With rev-vdW-DF2, we obtain for an adsorbed Ga monomer on clean θ-TaN(0001) (Ta-terminated) a distance to the nearest Ta atom (at its lowest site) of 2.70 Å, a height above the clean surface's outermost atom (at its lowest site) of 2.07 Å, a Bader charge (at its lowest site) of -0.25 e and a magnitude of its Hirshfeld spin moment (at its lowest site) of 0.00 μB.